Calculated properties

Task: estimate the DFT (PBEsol) result for B_i migration in magnesium oxide [Fm-3m] (path: the lowest for long-range travel, charge -1) (remark: the supercell may bias an open shell's anisotropy; not checked against measurements).
Answer: lowest principal value of the saddle's elastic dipole less the ground state's orientation average (positive if it expands the crystal) -8.2 eV, middle principal value of the saddle's elastic dipole less the ground state's orientation average (positive if it expands the crystal) 1.4 eV and highest principal value of the saddle's elastic dipole less the ground state's orientation average (positive if it expands the crystal) 14.2 eV

Q: What does r2SCAN meta-GGA give for Mo_i migration in wurtzite aluminum nitride (path: the lowest for long-range travel within one plane, charge +2) (remark: the supercell may bias an open shell's anisotropy; not checked against measurements)?
A: The lowest principal value of the saddle's elastic dipole less the ground state's orientation average (positive if it expands the crystal) is -7.2 eV, the middle principal value of the saddle's elastic dipole less the ground state's orientation average (positive if it expands the crystal) is 0.6 eV and the highest principal value of the saddle's elastic dipole less the ground state's orientation average (positive if it expands the crystal) is 7.5 eV.

Task: estimate the DFT (PBEsol) result for Br_i migration in cubic diamond (carbon) (path: the lowest for long-range travel, charge -1) (remark: depends on the cell's size; the same calculation in r2SCAN missed its lab check).
Answer: lowest principal value of the saddle's elastic dipole less the ground state's orientation average (positive if it expands the crystal) -38.9 eV, middle principal value of the saddle's elastic dipole less the ground state's orientation average (positive if it expands the crystal) 0.6 eV and highest principal value of the saddle's elastic dipole less the ground state's orientation average (positive if it expands the crystal) 24.3 eV

Q: What does r2SCAN meta-GGA give for Si migration by the interstitial mechanism in rutile GeO2 [P42/mnm] (path: the lowest for long-range travel along one line, charge +4) (remark: not checked against measurements)?
A: The lowest principal value of the saddle's elastic dipole less the ground state's orientation average (positive if it expands the crystal) is -1.2 eV, the middle principal value of the saddle's elastic dipole less the ground state's orientation average (positive if it expands the crystal) is -1.2 eV and the highest principal value of the saddle's elastic dipole less the ground state's orientation average (positive if it expands the crystal) is 0.8 eV.

Q: What does r2SCAN meta-GGA give for Ge migration by the vacancy mechanism in 4H-SiC [P63mc] (path: the lowest for long-range travel within one plane, on Si's site, paired with a vacancy of Si, charge -2) (remark: a rival form or path lies close; the pair may not be bound; the supercell may bias an open shell's anisotropy; not checked against measurements)?
A: The lowest principal value of the saddle's elastic dipole less the ground state's orientation average (positive if it expands the crystal) is -15.0 eV, the middle principal value of the saddle's elastic dipole less the ground state's orientation average (positive if it expands the crystal) is -2.2 eV and the highest principal value of the saddle's elastic dipole less the ground state's orientation average (positive if it expands the crystal) is 13.1 eV.

Q: What does DFT (PBEsol) give for migration of the Sn_In–V_In pair in cubic indium phosphide [F-43m] (path: the lowest for long-range travel, charge -2) (remark: the same calculation in r2SCAN missed its lab check)?
A: The lowest principal value of the saddle's elastic dipole less the ground state's orientation average (positive if it expands the crystal) is -1.4 eV, the middle principal value of the saddle's elastic dipole less the ground state's orientation average (positive if it expands the crystal) is 0.9 eV and the highest principal value of the saddle's elastic dipole less the ground state's orientation average (positive if it expands the crystal) is 5.6 eV.

Task: estimate the DFT (PBEsol) result for B_i migration in monoclinic gallium oxide (path: the lowest for long-range travel along one line, charge +3) (remark: a rival form or path lies close; not checked against measurements).
Answer: lowest principal value of the saddle's elastic dipole less the ground state's orientation average (positive if it expands the crystal) -5.9 eV, middle principal value of the saddle's elastic dipole less the ground state's orientation average (positive if it expands the crystal) 1.7 eV and highest principal value of the saddle's elastic dipole less the ground state's orientation average (positive if it expands the crystal) 4.1 eV

Task: estimate the HSE06 hybrid DFT result for B migration by the interstitial mechanism in HfO2 [Pca21] (path: the lowest for long-range travel along one line, charge +3) (remark: a rival form or path lies close; not checked against measurements).
Answer: lowest principal value of the saddle's elastic dipole less the ground state's orientation average (positive if it expands the crystal) -9.6 eV, middle principal value of the saddle's elastic dipole less the ground state's orientation average (positive if it expands the crystal) 0.6 eV and highest principal value of the saddle's elastic dipole less the ground state's orientation average (positive if it expands the crystal) 5.2 eV

Task: estimate the DFT (PBEsol) result for Ni migration by the interstitial mechanism in wurtzite GaN [P63mc] (path: the lowest for long-range travel within one plane, charge 0) (remark: not checked against measurements).
Answer: lowest principal value of the saddle's elastic dipole less the ground state's orientation average (positive if it expands the crystal) -2.8 eV, middle principal value of the saddle's elastic dipole less the ground state's orientation average (positive if it expands the crystal) 1.2 eV and highest principal value of the saddle's elastic dipole less the ground state's orientation average (positive if it expands the crystal) 4.7 eV

Task: estimate the r2SCAN meta-GGA result for migration of the Al_Si–V_Si pair in diamond cubic silicon [Fd-3m] (path: the lowest for long-range travel, charge 0) (remark: this method missed its lab check).
Answer: lowest principal value of the saddle's elastic dipole less the ground state's orientation average (positive if it expands the crystal) -7.9 eV, middle principal value of the saddle's elastic dipole less the ground state's orientation average (positive if it expands the crystal) 0.7 eV and highest principal value of the saddle's elastic dipole less the ground state's orientation average (positive if it expands the crystal) 11.5 eV

Task: estimate the r2SCAN meta-GGA result for Ru_i migration in c-boron nitride (path: the lowest for long-range travel, charge +2) (remark: not checked against measurements).
Answer: lowest principal value of the saddle's elastic dipole less the ground state's orientation average (positive if it expands the crystal) -13.5 eV, middle principal value of the saddle's elastic dipole less the ground state's orientation average (positive if it expands the crystal) -4.2 eV and highest principal value of the saddle's elastic dipole less the ground state's orientation average (positive if it expands the crystal) 6.1 eV

Task: estimate the DFT (PBEsol) result for migration of the Nb_Co–V_Co pair in α-cobalt (path: the lowest for long-range travel) (remark: a rival form or path lies close; the same calculation in RPBE missed its lab check).
Answer: lowest principal value of the saddle's elastic dipole less the ground state's orientation average (positive if it expands the crystal) -2.4 eV, middle principal value of the saddle's elastic dipole less the ground state's orientation average (positive if it expands the crystal) 5.2 eV and highest principal value of the saddle's elastic dipole less the ground state's orientation average (positive if it expands the crystal) 7.5 eV

Task: estimate the DFT (PBEsol) result for F migration by the interstitial mechanism in HfZrO4 [Pc] (an ordered alloy, path: the lowest for long-range travel along one line, charge -1) (remark: a rival form or path lies close; not checked against measurements).
Answer: lowest principal value of the saddle's elastic dipole less the ground state's orientation average (positive if it expands the crystal) -10.3 eV, middle principal value of the saddle's elastic dipole less the ground state's orientation average (positive if it expands the crystal) 0.9 eV and highest principal value of the saddle's elastic dipole less the ground state's orientation average (positive if it expands the crystal) 9.1 eV

Task: estimate the r2SCAN meta-GGA result for In migration by the vacancy mechanism in θ-TaN [P-6m2] (path: the lowest for long-range travel within one plane, on Ta's site, paired with a vacancy of Ta) (remark: a rival form or path lies close; not checked against measurements).
Answer: lowest principal value of the saddle's elastic dipole less the ground state's orientation average (positive if it expands the crystal) -3.9 eV, middle principal value of the saddle's elastic dipole less the ground state's orientation average (positive if it expands the crystal) 2.2 eV and highest principal value of the saddle's elastic dipole less the ground state's orientation average (positive if it expands the crystal) 12.9 eV

Q: What does r2SCAN meta-GGA give for Mg migration by the interstitial mechanism in beta-Si3N4 [P63/m] (path: the lowest for long-range travel along one line, charge +2) (remark: not checked against measurements)?
A: The lowest principal value of the saddle's elastic dipole less the ground state's orientation average (positive if it expands the crystal) is -0.6 eV, the middle principal value of the saddle's elastic dipole less the ground state's orientation average (positive if it expands the crystal) is 0.4 eV and the highest principal value of the saddle's elastic dipole less the ground state's orientation average (positive if it expands the crystal) is 0.4 eV.

Task: estimate the DFT (PBEsol) result for migration of the Zr_In–V_In pair in cubic indium oxide (path: the lowest for long-range travel, charge -2) (remark: a rival form or path lies close; not checked against measurements).
Answer: lowest principal value of the saddle's elastic dipole less the ground state's orientation average (positive if it expands the crystal) -13.6 eV, middle principal value of the saddle's elastic dipole less the ground state's orientation average (positive if it expands the crystal) -0.8 eV and highest principal value of the saddle's elastic dipole less the ground state's orientation average (positive if it expands the crystal) 2.7 eV

Task: estimate the HSE06 hybrid DFT result for As migration by the interstitial mechanism in ZrSiO4 [I41/amd] (path: the lowest for long-range travel along one line, charge -1) (remark: a rival form or path lies close; not checked against measurements).
Answer: lowest principal value of the saddle's elastic dipole less the ground state's orientation average (positive if it expands the crystal) -1.4 eV, middle principal value of the saddle's elastic dipole less the ground state's orientation average (positive if it expands the crystal) 2.0 eV and highest principal value of the saddle's elastic dipole less the ground state's orientation average (positive if it expands the crystal) 9.3 eV

Q: What does HSE06 hybrid DFT give for Zn_i migration in CuAu-I ordered InGaAs2 [P-4m2] (an ordered alloy, path: the lowest for long-range travel within one plane, charge +2) (remark: a rival form or path lies close; not checked against measurements)?
A: The lowest principal value of the saddle's elastic dipole less the ground state's orientation average (positive if it expands the crystal) is -2.0 eV, the middle principal value of the saddle's elastic dipole less the ground state's orientation average (positive if it expands the crystal) is -1.6 eV and the highest principal value of the saddle's elastic dipole less the ground state's orientation average (positive if it expands the crystal) is -1.4 eV.

Q: What does r2SCAN meta-GGA give for Ge migration by the vacancy mechanism in C54 TiSi2 [Fddd] (path: the lowest for long-range travel along one line, on Si's site, paired with a vacancy of Si) (remark: a rival form or path lies close; not checked against measurements)?
A: The lowest principal value of the saddle's elastic dipole less the ground state's orientation average (positive if it expands the crystal) is -3.6 eV, the middle principal value of the saddle's elastic dipole less the ground state's orientation average (positive if it expands the crystal) is 3.0 eV and the highest principal value of the saddle's elastic dipole less the ground state's orientation average (positive if it expands the crystal) is 5.8 eV.

Task: estimate the r2SCAN meta-GGA result for Si migration by the vacancy mechanism in hcp Ru [P63/mmc] (path: the lowest for long-range travel, on Ru's site, paired with a vacancy of Ru) (remark: a rival form or path lies close; the same calculation in PBEsol missed its lab check).
Answer: lowest principal value of the saddle's elastic dipole less the ground state's orientation average (positive if it expands the crystal) -1.3 eV, middle principal value of the saddle's elastic dipole less the ground state's orientation average (positive if it expands the crystal) 1.8 eV and highest principal value of the saddle's elastic dipole less the ground state's orientation average (positive if it expands the crystal) 12.4 eV

Q: What does r2SCAN meta-GGA give for migration of the Si_Zr–V_Zr pair in monoclinic zirconia (path: the lowest for long-range travel within one plane, charge -4) (remark: a rival form or path lies close; not checked against measurements)?
A: The lowest principal value of the saddle's elastic dipole less the ground state's orientation average (positive if it expands the crystal) is -30.3 eV, the middle principal value of the saddle's elastic dipole less the ground state's orientation average (positive if it expands the crystal) is -17.9 eV and the highest principal value of the saddle's elastic dipole less the ground state's orientation average (positive if it expands the crystal) is -0.5 eV.

Task: estimate the HSE06 hybrid DFT result for Ge migration by the interstitial mechanism in alpha-Al2O3 [R-3c] (path: the lowest for long-range travel, charge +4) (remark: a rival form or path lies close; not checked against measurements).
Answer: lowest principal value of the saddle's elastic dipole less the ground state's orientation average (positive if it expands the crystal) 1.6 eV, middle principal value of the saddle's elastic dipole less the ground state's orientation average (positive if it expands the crystal) 8.7 eV and highest principal value of the saddle's elastic dipole less the ground state's orientation average (positive if it expands the crystal) 23.8 eV

Q: What does r2SCAN meta-GGA give for migration of the Ag_Mo–V_Mo pair in bcc molybdenum (path: the lowest for long-range travel) (remark: the same calculation in PBEsol missed its lab check)?
A: The lowest principal value of the saddle's elastic dipole less the ground state's orientation average (positive if it expands the crystal) is -3.1 eV, the middle principal value of the saddle's elastic dipole less the ground state's orientation average (positive if it expands the crystal) is 0.9 eV and the highest principal value of the saddle's elastic dipole less the ground state's orientation average (positive if it expands the crystal) is 4.2 eV.

Task: estimate the DFT (PBEsol) result for Ru_i migration in hexagonal lanthanum oxide (path: the lowest for long-range travel within one plane, charge +1) (remark: the supercell may bias an open shell's anisotropy; not checked against measurements).
Answer: lowest principal value of the saddle's elastic dipole less the ground state's orientation average (positive if it expands the crystal) 5.3 eV, middle principal value of the saddle's elastic dipole less the ground state's orientation average (positive if it expands the crystal) 7.2 eV and highest principal value of the saddle's elastic dipole less the ground state's orientation average (positive if it expands the crystal) 22.2 eV

Q: What does r2SCAN meta-GGA give for Na_i migration in c-boron arsenide (path: the lowest for long-range travel, charge +1) (remark: not checked against measurements)?
A: The lowest principal value of the saddle's elastic dipole less the ground state's orientation average (positive if it expands the crystal) is -9.2 eV, the middle principal value of the saddle's elastic dipole less the ground state's orientation average (positive if it expands the crystal) is 9.1 eV and the highest principal value of the saddle's elastic dipole less the ground state's orientation average (positive if it expands the crystal) is 9.1 eV.

Task: estimate the DFT (PBEsol) result for migration of the Au_Ni–V_Ni pair in MnP-type nickel monosilicide [Pnma] (path: the lowest for long-range travel along one line) (remark: a rival form or path lies close; not checked against measurements).
Answer: lowest principal value of the saddle's elastic dipole less the ground state's orientation average (positive if it expands the crystal) 1.4 eV, middle principal value of the saddle's elastic dipole less the ground state's orientation average (positive if it expands the crystal) 3.4 eV and highest principal value of the saddle's elastic dipole less the ground state's orientation average (positive if it expands the crystal) 6.0 eV

Q: What does DFT (PBEsol) give for Ni migration by the vacancy mechanism in Rh [Fm-3m] (path: the lowest for long-range travel, on Rh's site, paired with a vacancy of Rh) (remark: this method missed its lab check)?
A: The lowest principal value of the saddle's elastic dipole less the ground state's orientation average (positive if it expands the crystal) is -0.4 eV, the middle principal value of the saddle's elastic dipole less the ground state's orientation average (positive if it expands the crystal) is 0.6 eV and the highest principal value of the saddle's elastic dipole less the ground state's orientation average (positive if it expands the crystal) is 11.2 eV.

Q: What does r2SCAN meta-GGA give for C_i migration in rutile tin dioxide [P4_2/mnm] (path: the lowest for long-range travel along one line, charge +4) (remark: a rival form or path lies close; not checked against measurements)?
A: The lowest principal value of the saddle's elastic dipole less the ground state's orientation average (positive if it expands the crystal) is -14.2 eV, the middle principal value of the saddle's elastic dipole less the ground state's orientation average (positive if it expands the crystal) is 2.3 eV and the highest principal value of the saddle's elastic dipole less the ground state's orientation average (positive if it expands the crystal) is 10.6 eV.

Task: estimate the DFT (PBEsol) result for O migration by the interstitial mechanism in Ta [Im-3m] (path: the lowest for long-range travel) (remark: this method missed its lab check).
Answer: lowest principal value of the saddle's elastic dipole less the ground state's orientation average (positive if it expands the crystal) 1.7 eV, middle principal value of the saddle's elastic dipole less the ground state's orientation average (positive if it expands the crystal) 4.6 eV and highest principal value of the saddle's elastic dipole less the ground state's orientation average (positive if it expands the crystal) 4.6 eV

Q: What does HSE06 hybrid DFT give for Zr_i migration in anatase titanium dioxide (path: the lowest for long-range travel, charge +4) (remark: not checked against measurements)?
A: The lowest principal value of the saddle's elastic dipole less the ground state's orientation average (positive if it expands the crystal) is -14.5 eV, the middle principal value of the saddle's elastic dipole less the ground state's orientation average (positive if it expands the crystal) is -3.4 eV and the highest principal value of the saddle's elastic dipole less the ground state's orientation average (positive if it expands the crystal) is 6.5 eV.

Task: estimate the r2SCAN meta-GGA result for O_i migration in rock salt zirconium nitride [Fm-3m] (path: the lowest for long-range travel) (remark: not checked against measurements).
Answer: lowest principal value of the saddle's elastic dipole less the ground state's orientation average (positive if it expands the crystal) -18.7 eV, middle principal value of the saddle's elastic dipole less the ground state's orientation average (positive if it expands the crystal) 12.7 eV and highest principal value of the saddle's elastic dipole less the ground state's orientation average (positive if it expands the crystal) 22.5 eV

Q: What does DFT (PBEsol) give for Sn_i migration in disilicon dinitride oxide [Cmc2_1] (path: the lowest for long-range travel along one line, charge +2) (remark: not checked against measurements)?
A: The lowest principal value of the saddle's elastic dipole less the ground state's orientation average (positive if it expands the crystal) is -4.9 eV, the middle principal value of the saddle's elastic dipole less the ground state's orientation average (positive if it expands the crystal) is -1.0 eV and the highest principal value of the saddle's elastic dipole less the ground state's orientation average (positive if it expands the crystal) is 8.9 eV.